DFT results

Hf2Ta2C3 in R-3m was studied in r2SCAN, where its bulk modulus B equals 256 GPa.
The (101) surface plane of tetragonal Zn2GeTe4 in I-42m was studied in r2SCAN (remark: on (101), next to Te and Zn), where its DFT-r2SCAN reaction barrier for H2 dissociation from the adsorbed molecular precursor equals 0.91 eV, its r2SCAN E_act for surface dissociation of H2 (gas-phase initial state) equals 0.856 eV, its final-state energy for H2 dissociation onto adjacent sites (r2SCAN) equals 0.73 eV and its H2 dissociation TS energy (r2SCAN) equals 0.86 eV.
Measurements on CaSe (Fm-3m) find a formation enthalpy of -88 kcal/mol (298 K). Within r2SCAN, rock-salt CaSe in Fm-3m is found to have a formation energy from the elements of -2.3 eV atom⁻¹.
Ca3Zn2Ga3 in Cmcm was studied in r2SCAN, where its bulk modulus B equals 51 GPa.
Within r2SCAN, cubic ZnIr2Mn in Fm-3m is found to have an average vacancy-set energy of 1.47 eV.
Within r2SCAN, the neutral Va_{Co} defect in orthorhombic Al5Co6Fe in Cmmm (Co-rich growth conditions) is found to have a formation energy E_f of 1.5 eV.
Within PBEsol, tetragonal Ni5SbTe2 in I4/mmm is found to have a shear elastic modulus of 33 GPa and a Young's modulus of 81 GPa.
Within r2SCAN, Hf3SiC2 in P63/mmc is found to have a formation energy from the elements of -1.0 eV atom⁻¹.
Within PBEsol, Pa15SnN16 in Im-3m is found to have a bulk modulus B of 223 GPa.
Within PBEsol, orthorhombic BiTi3 in Cmcm is found to have a formation energy from the elements of -0.2 eV atom⁻¹.
monoclinic Ga11CrNb18 in C2 was studied in PBEsol, where its D_calc equals 8.41 g/cm³, its decomposition energy (negative if stable) equals 56 meV per atom and its density of states at the Fermi energy equals 0.53 per eV per atom.
The (001) surface plane of monoclinic Bi5S7 in C2/m was studied in r2SCAN (remark: on the first side of (001), next to Bi and S), where its r2SCAN E_act for surface dissociation of H2 (gas-phase initial state) equals 1.093 eV, its final-state energy for H2 dissociation onto adjacent sites (r2SCAN) equals 0.93 eV and its H2 dissociation TS energy (r2SCAN) equals 1.09 eV.